We ran rev-vdW-DF2 on substitutional Zr on one Si site 2.7 Å below the Si-terminated IrSi(011) surface (indexed with b < a < c) (remark: a whole plane shifted sideways, so it may depend on the slab's size) and found that its h_Zr above the clean-surface top atomic plane is -2.30 Å, its Zr displacement from the ideal lattice site is 0.38 Å, its d_min(Zr–Ir) is 2.53 Å, its d_min(Zr–Si) is 2.99 Å, its partial charge on Zr from Bader analysis is 1.68 e and its maximum host-atom displacement Δr_max is 0.61 Å.